{"compound": "tetragonal Zn3BeS4", "space_group": "I-42m, No. 121", "system": "(100) surface plane, film thickness 5.2 Å", "method": "GGA-PBEsol", "surface energy γ [J m-2]": 1.41}
{"compound": "rhombohedral AgScTe2", "space_group": "R3m, No. 160", "system": "(11-20) surface plane, film thickness 4.2 Å", "method": "HISS+SOC", "remark": "doubtful: it includes the strain energy of another functional's geometry", "surface energy γ [J m-2]": 0.30}
{"compound": "tetragonal Fe4YAs2", "space_group": "P42/mnm, No. 136", "system": "(100) surface plane, film thickness 7.1 Å", "method": "HSE", "remark": "doubtful: it includes the strain energy of another functional's geometry", "surface energy γ [J m-2]": 1.49}
{"compound": "Ti5Te4", "space_group": "I4/m", "system": "(110) surface, 7.1 Å film", "method": "r2SCAN+SOC", "remark": "doubtful: it includes the strain energy of another functional's geometry", "surface energy γ [J m-2]": 0.39}
{"compound": "tetragonal InK4Br5", "space_group": "I4/m, No. 87", "system": "(001) surface plane, film thickness 13.1 Å", "method": "WC", "remark": "doubtful: it includes the strain energy of another functional's geometry", "surface energy γ [J m-2]": 0.10}
{"compound": "tetragonal Mo2Nb", "space_group": "I4/mmm, No. 139", "system": "(001) surface plane, film thickness 9.5 Å", "method": "PET-OMat-S (machine-learned potential)", "surface energy γ [J m-2]": 3.50}
{"compound": "tetragonal AuNiPt4", "space_group": "P4/mmm, No. 123", "system": "(110) surface plane, film thickness 7.8 Å", "method": "HSE", "remark": "doubtful: it includes the strain energy of another functional's geometry", "surface energy γ [J m-2]": 1.79}
{"compound": "hexagonal SnIn2Ni6Sb", "space_group": "P-6m2, No. 187", "system": "(11-20) surface plane, film thickness 4.1 Å", "method": "DFT-LDA", "remark": "doubtful: it includes the strain energy of another functional's geometry", "surface energy γ [J m-2]": 1.34}
{"compound": "monoclinic SnAu2In2", "space_group": "P21/m, No. 11", "system": "(010) surface plane, film thickness 7.1 Å", "method": "GGA-PBEsol", "surface energy γ [J m-2]": 0.73}
{"compound": "orthorhombic zirconium diselenide (ZrSe2)", "space_group": "Pca21, No. 29", "system": "(100) surface plane, film thickness 13.3 Å", "method": "rev-vdW-DF2", "remark": "doubtful: it includes the strain energy of another functional's geometry", "surface energy γ [J m-2]": 0.92}
{"compound": "trigonal Cu5Ni", "space_group": "P-3m1, No. 164", "system": "(11-20) surface plane, film thickness 5.0 Å", "method": "GGA-PBEsol", "surface energy γ [J m-2]": 2.11}
{"compound": "orthorhombic ordered Mg0.2Cd0.4Hg0.4S", "space_group": "Imm2, No. 44", "system": "(100) surface plane, film thickness 8.2 Å", "method": "BEEF-vdW", "remark": "doubtful: it includes the strain energy of another functional's geometry", "surface energy γ [J m-2]": 0.37}